[PBEsol] RuNiSi4 (R-3m), at 3 GPa: atomic volume = 14 Å3/atom
[PBE] ferroelectric LiNbO3, +1.6% uniaxial strain parallel to [11-20]: average strain perpendicular to the loading direction = -0.355 %